DFT results

Within LAK ΔSCF on r²SCAN geometries, an N atom (bonded to 1 Al at 1.86 Å and 3 Ta at 2.11 to 2.34 Å; bonded to the added Al; in the electrode's outer plane) at Al on Ta's site (0.3 Å outside the electrode's outer plane) in a stack of TaN(001)/m-HfO₂(001)/TaN(001) stack (remark: atoms' shifts narrowly missed their lab check; one small model of the interface; the stack has a lower, rebuilt form; includes a wider rearrangement of the stack) is found to have a core-level N 1s binding energy (from the Fermi level, calibrated to one measured line) of 396.58 eV and a core-level N 1s binding-energy shift (relative to the mean line inside the electrode without the defect) of -1.06 eV.